Calculated properties

1. La2MgAl (P4/mmm): r2SCAN meta-GGA plasma frequency 2.76 eV, rms Fermi velocity 3.05 ×10⁵ m/s, resistivity times mean free path 23.0 ×10⁻¹⁶ Ω m², lowest plasma frequency 2.46 eV, highest plasma frequency 3.27 eV, resistivity times mean free path along best axis 17.3 ×10⁻¹⁶ Ω m²
2. YNiPdSn (F-43m): r2SCAN meta-GGA plasma frequency 4.15 eV, rms Fermi velocity 4.62 ×10⁵ m/s, resistivity times mean free path 13.9 ×10⁻¹⁶ Ω m²